compound & space group & theory & theoretical widest band gap in the vicinity of the Fermi level [eV] & theoretical energy of the lowest unoccupied state relative to the highest occupied state [eV] \\
\hline
ScIn2Al2N5 & Cm & M06 & 3.747 & 3.747 \\